DFT results

monoanion [Pt(C₃H₂O₄)(OH)(H₂O)]⁻ in water solution, square planar, singlet, ligand bound by 2 carboxyl O; ligand, in any protonation state: malonate; ωB97M-V/SMD//B3LYP-D4 with no outer waters; Wiberg bond order, Pt–carboxyl O (minimum): 0.34; largest Wiberg index of the Pt–O bonds to carboxyl donor atoms: 0.43; bond order between platinum and coordinated OH⁻ from Wiberg analysis: 0.49; WBI(Pt–OH₂): 0.31